Computed values

formula	space group	case	method	remark	site spin magnetisation (Voronoi-cell integration) [electrons]
diamond cubic Si	Fd-3m	Pt on Si's site next to interstitial O, charge -1, spin 1/2, about Cs symmetry, nucleus: Si with 1 Pt at 2.29 Å and 3 Si at 2.32 to 2.40 Å, 2.29 Å from the atom with the most spin	r²SCAN on HSE06 geometries	sensitive to the k-mesh	0.021
3C-silicon carbide	-	O–vacancy defect pair (O_{C}–V_{Si}), 3C polytype, charge +1, spin 3/2, about C3v symmetry, nucleus: Si with 4 C at 1.85 to 1.89 Å, 1.85 Å from the atom with the most spin, mean of 3 alike	DD-PBE0 on HSE06 geometries	a state with opposed spins is lower; not HSE06's ground state	0.011